{"compound": "Pt3Hg", "space_group": "Pm-3m", "system": "(111) surface, 11.6 Å film", "method": "r²SCAN", "work function [eV]": 5.22}
{"compound": "PdNiGe", "space_group": "P4/nmm", "system": "(100) surface, 3.6 Å film", "method": "r²SCAN", "work function [eV]": 4.85}
{"compound": "Bi-I(0001) surface", "system": "15.5 Å film", "experiment": "Bi (rhombohedral, R-3m): work function 4.34 eV", "method": "r2SCAN+D3(BJ)", "work function [eV]": 4.18}
{"compound": "Fe2CoNi(100) surface", "space_group": "Imm2", "system": "7.4 Å film", "method": "DFT-LDA", "work function [eV]": 4.62}
{"compound": "ordered Zr0.5Ti0.5Si(010) surface", "space_group": "P21/m", "system": "7.4 Å film", "method": "GGA-PBEsol", "work function [eV]": 3.76}
{"compound": "Cu3Sn(0001) surface", "space_group": "P63/mmc", "system": "8.5 Å film", "method": "GGA-PBEsol", "remark": "doubtful", "work function [eV]": 4.61}
{"compound": "Ti5VC6(010) surface", "space_group": "C2/m", "system": "4.5 Å film", "method": "GGA-PBE", "work function [eV]": 3.54}
{"compound": "PbSi2Ge3", "space_group": "Imm2", "system": "(010) surface, 18.3 Å film", "method": "r²SCAN", "work function [eV]": 4.81}
{"compound": "rutile RhO2(100) surface", "system": "4.5 Å film", "method": "GGA-PBE", "work function [eV]": 6.24}
{"compound": "VW3(010) surface", "space_group": "Cmmm", "system": "6.7 Å film", "method": "DFT-LDA", "work function [eV]": 4.87}
{"compound": "ZnIn2S4", "system": "sheet", "method": "r2SCAN+D3(BJ)", "remark": "doubtful", "work function [eV]": 6.70}
{"compound": "CaLi2", "system": "(10-10) film, about 11 Å thick, with Y for the outermost Ca", "method": "BLYP", "work function [eV]": 2.68}